Computed values

According to DFT (PBE), NiMoF6 (R-3) has a calculated density of 4.08 g cm⁻³, a formation energy ΔE_cp relative to the most competing phases of 49 meV per atom and an atomization energy per atom of 4.42 eV per atom.

At the r2SCAN+U level, K2HgMnCl6 (#87) shows a calculated density of 3.44 g cm⁻³.

According to r2SCAN meta-GGA, Ag4SrCu2O8 (#139) has a calculated density of 5.53 g cm⁻³, a formation energy ΔE_cp relative to the most competing phases of 107 meV per atom, an atomization energy per atom of 3.60 eV per atom and a N(E_F) of 0.44 per eV per atom.

At the r2SCAN meta-GGA level, Cr2VS4 (#12) shows a calculated density of 4.01 g cm⁻³, a formation energy ΔE_cp relative to the most competing phases of -34 meV per atom and an atomization energy per atom of 4.51 eV per atom.

At the r2SCAN meta-GGA level, Pb3Th2Si3O13 (#173) shows a calculated density of 7.61 g cm⁻³ and an atomization energy per atom of 6.21 eV per atom.

At the r2SCAN+U level, Mn2OBr2 (#139) shows a calculated density of 4.20 g cm⁻³.

According to r2SCAN meta-GGA, GdZrReB6 (#51) has a calculated density of 8.82 g cm⁻³, an atomization energy per atom of 6.82 eV per atom and a N(E_F) of 0.09 per eV per atom.

At the r2SCAN meta-GGA level, K3Ni2Cl2F5 (I4/mmm) shows a calculated density of 3.41 g cm⁻³, a formation energy ΔE_cp relative to the most competing phases of 18 meV per atom and an atomization energy per atom of 3.98 eV per atom.